reaction Al(CH3CH(CH2)CH3)3* → Al(CH3CH(CH2)CH3)2* + CH3CH(CH2)CH3* on Al/Sc-terminated Al3Sc(111) precovered with 15.3 Al per nm², 2.03 nm² cell by harmonic transition-state theory on RPBE//rev-vdW-DF2 (remark: the surface itself rearranges; an adsorbed state may be short-lived; the layer rearranges into a higher form than its reference, and a lower one may exist; no saddle, as the path falls straight to the products; may be too fast, as any rise to the separated fragments isn't counted; the reactant is unbound in this method, so this means little) → log10(k_f/s⁻¹) at 200 °C 12.0, log10(k_f/s⁻¹) at 300 °C 12.0, log10(k_f/s⁻¹) at 400 °C 12.0
a-InGaZnO4 with 6.9 surface OH sites per nm², band of the O-H stretch of weakly hydrogen-bonded OH bonded to Ga and In (one mode per cell) at the reacting site after the step O-H* + O-Si(SiCl3)Cl2* → (O)2Si(SiCl3)Cl* + HCl (earlier: Si2Cl6 binds at O-H and loses Cl as HCl; SiCl3 = trichlorosilyl), 1.2 nm² cell by rev-vdW-DF2 (remark: one small patch, and a learned potential made the glass; the product may have lower forms) → avg. bond length (stretching bonds) 0.979 Å
2H-tungsten diselenide, tungsten monovacancy, net spin 3 μB at charge -1 and 2 μB at charge -2 by HSE06 (remark: the spin is unsure; an unsure charge correction) → mass-weighted displacement ΔQ between charge states -1 and -2 3.27 amu^½ Å, ΔR_max between charge states -1 and -2 0.18 Å
monoclinic ZrO2 (P21/c), Tc on Zr's site, charge 0, spin 3/2, about C1 symmetry, nucleus: Zr with 7 O at 2.05 to 2.26 Å, 3.19 Å from the atom with the most spin by HSE06 (remark: hardly checked against measurements for such a metal; the isotropic part is numerically unsure by about 3 MHz; the isotropic part lacks core polarization) → a_iso(⁹¹Zr) -6.58 MHz
amorphous mixed oxide of indium, gallium and zinc in the atomic proportions 1:4:1, O atom (bonded to 1 In, 1 Ga and 1 Zn; 2.80 Å from the defect) at interstitial H (charge -1; as H on metal; nearest metals In at 1.9 Å, In at 2.1 Å, Ga at 2.8 Å, In at 3.0 Å and Ga at 3.0 Å) by r2SCAN (remark: not checked against measurements; a learned potential made the glass; usually not the lowest form at this charge; without the cell's charged background, about 0.2 eV higher per unit of positive charge; with the core hole its sign may differ) → O 1s binding energy shift without final-state effects, relative to the O average in the defect-free film -0.39 eV, initial-state ΔBE(O 1s) vs. the same atom without the defect -0.22 eV
bare Au(111) surface, ordered monolayer of the phosphonic acid C12H24F3O3P (R-PO(OH)2 → RPO3H* + ½ H2, R = 12,12,12-trifluorododecyl), 3.43 molecules per nm², 1 per cell by rev-vdW-DF2 (remark: without the herringbone reconstruction) → number of gauche torsions along the tails, N_g 0 per cell, average number of molecule–surface bonds 2 per molecule, mean bonding distance between oxygen in the molecule and gold in the surface 2.29 Å
amorphous oxide of Ga and Zn in the atomic ratio 1:5, Zn atom (bonded to 5 O; 3.23 Å from the defect) at interstitial H (charge -1; as a hydroxyl; nearest metals Zn at 2.3 Å, Zn at 2.4 Å, Zn at 2.6 Å, Ga at 2.6 Å and Zn at 2.6 Å) by r2SCAN (remark: such values missed their lab check; a learned potential made the glass; metals trap two of the electrons, and in HSE06 such forms are almost never as stable as charge +1; includes a lasting rearrangement of the glass) → ⁶⁷Zn C_Q -9.9 MHz, EFG asymmetry parameter η 0.78
bulk diffusion of Ag in Cu by RPBE+D4 (remark: the same calculation in r2SCAN missed its lab check) → E_a (diffusion, incl. any defect formation) 2.35 eV
otherwise H-passivated Ge(110) surface, reaction InCl3(g) → InCl2* + Cl* (dissociative adsorption) at two bonded surface atoms (bare Ge and bare Ge), 1.36 nm² cell by r²SCAN+rVV10 → zero-point energy correction to the adsorption energy before reaction 0.00 eV, ZPE correction to the reaction energy, separated reactants → product 0.03 eV
(101) face of α-cristobalite (SiO2) bearing 4.9 single silanols (≡Si–OH) per square nanometre, reaction O-GaEt(OH)* + H2O → O-Ga(OH)2* + C2H6 (co-reactant's ligand exchange; following O-H* + GaEt3 → O-GaEt2* + C2H6 and then O-GaEt2* + H2O → O-GaEt(OH)* + C2H6; the grafted Ga is bonded to one O and one OH of the surface), 1.63 nm² cell by transition-state theory on HSE06-D3(BJ)//r²SCAN+rVV10 with a CCSD(T) cluster correction (remark: r2SCAN+rVV10 missed its lab check on barriers; a higher saddle may lie on the way) → log10 reaction rate (s⁻¹ per free site, from the gas, 1 Torr, 200 °C) -9.5, log10 reaction rate (s⁻¹ per free site, from the gas, 1 Torr, 300 °C) -7.4, log10 reaction rate (s⁻¹ per free site, from the gas, 1 Torr, 400 °C) -5.9, base-10 logarithm of the forward reaction rate constant (s⁻¹) from the adsorbed complex at 100 °C -13.1, base-10 logarithm of the forward reaction rate constant (s⁻¹) from the adsorbed complex at 200 °C -7.5, base-10 logarithm of the forward reaction rate constant (s⁻¹) from the adsorbed complex at 300 °C -3.8
a regular Si atom (as a self-trapping site) near the interface of SiO2 on Si(001), 4.0 Å into the amorphous SiO2 from interface 2, at a site bonded to 4 O, Fermi level at the VBM of Si by HISS (remark: one site in one model; not checked against measurements) → formation energy for charge 0 with the neutral as-built site as zero 0.00 eV
clean 4H-SiC(11-20) after uptake of 0.9 HBr/nm², 1.07 nm² cell by RPBE//r²SCAN+rVV10 (remark: r2SCAN+rVV10 missed its lab check on level shifts) → change in vacuum level on surface modification, aligned to the potential in the slab interior 0.10 eV